Calculated properties

| crystal | symmetry | theory | remark | result | experimental value |
|---|---|---|---|---|---|
| cubic VO2 | Fd-3m, cubic | r²SCAN+U | - | density 2.03 g cm⁻³; E_compound − E_competing phases 127 meV/atom; electronic density of states at the Fermi level N(EF) 0.20 per eV per atom | VO2 (P21/c): density 4.654 g/cm³ |
| Sr5FeCr2O8 | Pmmm | r²SCAN+U | - | density 5.16 g cm⁻³ | - |
| hexagonal UAgP | P63/mmc, hexagonal | DFT-PBE | - | density 10.39 g cm⁻³; E_compound − E_competing phases 537 meV/atom; energy of cohesion 4.22 eV per atom; electronic density of states at the Fermi level N(EF) 2.18 per eV per atom | - |
| rhombohedral Tm2Ni8Be9 | R-3m, rhombohedral | DFT-PBE | 4f levels left out | calculated bandgap 0.00 eV | - |
| tetragonal LiErO2 | I4/mcm, tetragonal | DFT-r2SCAN | 4f moments left out | total magnetic moment per atom 0.00 Bohr magnetons per atom | - |
| CuBr2 | C2/m | HSE06+D3 | - | calculated smallest direct gap 2.08 eV; density 5.05 g cm⁻³; E_compound − E_competing phases -115 meV/atom | density 4.77 g/cm³ (monoclinic) |
| hexagonal Y2Os3Ir | P63/mmc, hexagonal | DFT-PBE | - | bulk elastic modulus 207 GPa | - |
| tetragonal LuNi2As2 | I4/mmm, tetragonal | DFT-r2SCAN | - | calculated bandgap 0.00 eV | - |